Simulation summary

Task: estimate the r2SCAN result for NiAgCu2 (space group R3m, No. 160).
Answer: formation energy 0.17 eV atom⁻¹

Q: What does HSE06 give for LaRhGeO (space group P4/nmm, No. 129)?
A: The calculated band gap Eg is 0.00 eV.

Q: What does PBEsol give for substitutional Se on the Te site in WC-type zirconium monotelluride (1 of 18 replaced)?
A: The substitution energy E_sub is -0.68 eV.

Q: What does HSE12 give for a neutral Nb vacancy (site 1 of 5) in TaNb14Mo (space group P4/mmm) (32-atom cell)?
A: The density of states within about 0.4 eV of the Fermi energy is 0.919 states/eV per atom.

Q: What does PBEsol give for Sc2RhGeSi (space group C2/m, No. 12)?
A: The volume per atom is 17.0 Å³ per atom.

Q: What does PBEsol give for HfW2RuO8 (space group Cmm2, No. 35)?
A: The B0 is 257 GPa.

Task: estimate the PBEsol result for Ba4Sr4Ca5 (space group I4/m, No. 87).
Answer: volume per atom 49.7 Å³ per atom

Q: What does r2SCAN give for the (11-20) surface of B5SbAs4 (space group R3m) (3.4 Å film)?
A: The surface energy per unit area is 1.01 J/m^2.

Task: estimate the HSE06 result for Na2HgSe2 (110) (space group I4/mmm, No. 139) (thickness t = 9.0 Å).
Answer: surface energy per unit area 0.13 J/m^2

Q: What does r2SCAN give for a neutral Co-on-Mg antisite in MgCo (space group Fd-3m) (24-atom cell)?
A: The cell spin magnetic moment is 22.06 μB and the maximum local spin moment is 2.038 μB.

Task: estimate the HISS result for the (100) surface of Ti4Co (space group I4/m) (10.5 Å film) (remark: doubtful: it includes the strain energy of another functional's geometry).
Answer: surface energy per unit area 2.34 J/m^2

Q: What does HISS give for the neutral Y vacancy (next to 4 Ge and 3 Pd) in Y4Pd3Ge (space group Pmm2, No. 25) (32 atoms per supercell)?
A: The density of states within about 0.4 eV of the Fermi energy is 0.512 states/eV per atom.